| Crystal | Space group | Case | Method | Remark | Result |
|---|---|---|---|---|---|
| CSnZr2 MAX phase | - | - | the Boltzmann equation for a metal (r²SCAN, scaled by Ziman's formula, with PBEsol's spin-orbit correction) | - | phonon-limited resistivity at 77 K by Ziman's formula in r2SCAN, with any correction for spin-orbit coupling 2.70 μΩ cm |
| TmCo4B | P6/mmm | - | r²SCAN | 4f moments left out; the magnetic order is undecided | largest atomic moment 1.91 μB; magnetisation 0.73 T; size of the spin polarisation at Fermi level 31 % |
| orthorhombic GaO4Sb | Cmmm | temperature: 300, grain: 20, mass of: Ga, mass: 52.0 | Boltzmann equation in r²SCAN+U, with Ga's mass set to 52 | - | share of the lattice thermal conductivity that is tunnelling between modes at 300 K by the Boltzmann equation in r2SCAN+U, with one element's mass changed 0.76 %; share of the heat-carrying phonons' scattering that is by four-phonon collisions at 300 K by the Boltzmann equation in r2SCAN+U, with one element's mass changed 4.1 %; free path beyond which half of the heat is carried at 300 K by the Boltzmann equation in r2SCAN+U, with one element's mass changed 64.1 nm; lattice thermal conductivity along a at 300 K by the Boltzmann equation in r2SCAN+U, with one element's mass changed 36.76 W/(m K); lattice thermal conductivity along b at 300 K by the Boltzmann equation in r2SCAN+U, with one element's mass changed 18.89 W/(m K); lattice thermal conductivity along c at 300 K by the Boltzmann equation in r2SCAN+U, with one element's mass changed 47.83 W/(m K) |
| tetragonal Ag2FeSnTe4 | I-42m | temperature: 300 | Boltzmann equation in PET-OMat, on a structure that the potential relaxed and DFT didn't | - | share of the lattice thermal conductivity that is tunnelling between modes at 300 K by the Boltzmann equation in a learned potential 3.61 %; share of the heat-carrying phonons' scattering that is by four-phonon collisions at 300 K by the Boltzmann equation in a learned potential 27.1 %; free path beyond which half of the heat is carried at 300 K by the Boltzmann equation in a learned potential 71.0 nm; lattice thermal conductivity along a at 300 K by the Boltzmann equation in a learned potential 2.04 W/(m K); lattice thermal conductivity along b at 300 K by the Boltzmann equation in a learned potential 2.04 W/(m K); lattice thermal conductivity along c at 300 K by the Boltzmann equation in a learned potential 1.87 W/(m K) |
| Er2GaTe | Cmcm | - | r²SCAN | without scattering by electrons; metallic, and in good metals electrons carry most of the heat; the lattice part leaves out scattering by electrons, so may be too high | lattice thermal conductivity along a at 300 K by the Boltzmann equation in r2SCAN 6.94 W/(m K); lattice thermal conductivity along b at 300 K by the Boltzmann equation in r2SCAN 2.90 W/(m K); lattice thermal conductivity along c at 300 K by the Boltzmann equation in r2SCAN 6.89 W/(m K); mean lattice thermal conductivity with one isotope of each element at 300 K by the Boltzmann equation in r2SCAN 5.65 W/(m K); lattice thermal conductivity in its best direction at 300 K by the Boltzmann equation in r2SCAN 6.94 W/(m K) |
| tetragonal As2CuGa3Te2 | P-4m2 | - | HSE | - | calculated least direct gap 0.93 eV; calculated band gap with spin-orbit coupling 0.76 eV |
| orthorhombic Mg3O8V2 | Cmce | - | r²SCAN | - | highest vibration at Γ, without the longitudinal shift 926 cm⁻¹; strongest Raman line between 700 and 1400 cm⁻¹ 883 cm⁻¹; scattering efficiency of the strongest Raman line between 700 and 1400 cm⁻¹ 255.4 10⁻⁹ per cm and steradian; share of the strongest Raman line between 700 and 1400 cm⁻¹ in the spectrum's area 45 %; scattering efficiency of all the Raman lines between 700 and 1400 cm⁻¹, longitudinal ones aside 300.1 10⁻⁹ per cm and steradian |
| rhombohedral Al2O7Sb2Sr (10-11) | R32 | - | r²SCAN+rVV10 | - | surface energy 1.0 J/m² |
| Hf9W4Fe | P63/mmc | - | r²SCAN | - | volume 20 Å³ per atom |
| tetragonal MoNb5 | P4/mmm | - | r²SCAN+rVV10 | - | density 8.92 g/cm³; energy above competing phases 6 meV/atom; cohesive energy 6.69 eV/atom; states at Fermi level 1.09 per eV per atom |
| trigonal N4Y5 (01-14) | P-3m1 | - | r²SCAN | - | surface energy 1.1 J/m² |
| Cs2KMoF6 | Fm-3m | - | r²SCAN+U | the magnetic order is undecided | magnetisation 0.18 T; lead of parallel spins over the best other order 0.0 meV per magnetic atom |
| tetragonal Be2CuGaS4 | I-42m | - | strained cells' stresses (r²SCAN) | - | longitudinal modulus, as AMSET was given it 162 GPa |
| In3Ga5O12 | Ia-3d | - | r²SCAN | - | net magnetic moment 0.0 μB per atom |
| AgTaWO6 | R3 | - | r²SCAN+rVV10 | - | volume 13 Å³ per atom |
| orthorhombic O5Tb2Ti | - | - | r²SCANh | - | volume 13 Å³ per atom |